Computed values

monoclinic MoP₄ (molybdenum tetraphosphide) in #15 by PBE => E_form -0.4 eV atom⁻¹
rhombohedral LiBiHf₂O₆ in #146 by SevenNet-l3i5 (machine-learned potential) => E_form -2.7 eV atom⁻¹
orthorhombic CoPtGeSi in #26 by optB88-vdW (remark: doubtful: it includes the strain energy of another functional's geometry) => E_form -0.4 eV atom⁻¹
orthorhombic Zr₃TaSi₂Ge₂ in #69 by r2SCAN (remark: doubtful: it includes the strain energy of another functional's geometry) => E_form -0.5 eV atom⁻¹
rhombohedral Mg₄Zn₃CdTe₈ in #160 by PET-OMat-S (machine-learned potential) => E_form -0.7 eV atom⁻¹
cubic nickel diphosphide by PBEsol => E_form -0.5 eV atom⁻¹ [expt.: NiP2 (C2/c): formation enthalpy -30.9 kcal/mol (298 K)]
Y5InN6 in C2/m by PET-OMAD-S+D3(BJ) (machine-learned potential) => E_form -1.7 eV atom⁻¹
rhombohedral MgCdZn₂S₄ in #160 by PBE => E_form -0.9 eV atom⁻¹